compound; symmetry; method; result
Na2Nb4O7(SeO3)4; P-1, No. 2; DFT (r2SCAN); "elastic constant C45 -7.8 GPa; elastic constant C46 -2.0 GPa; elastic constant C56 3.8 GPa"
Ti4GaC2P; P-6m2, No. 187; DFT (r2SCAN); "real part of the dielectric constant at a wavelength of 633 nm 6.2; imaginary part of the relative permittivity at 633 nm 18"
GdFe2B2; I4/mmm, No. 139; DFT (r2SCAN); "450 nm reflectance 46 %; 550 nm reflectance 44 %; 633 nm reflectance 52 %; 650 nm reflectance 53 %"
CaInBr3; Cmcm, No. 63; r2SCAN with spin–orbit coupling; "valence-band spin-splitting energy 0.00 meV; valence-band spin-splitting constant 0.00 eV Å; spin-splitting energy ΔE (CB) 0.00 meV; spin-splitting coefficient α_CB 0.00 eV Å"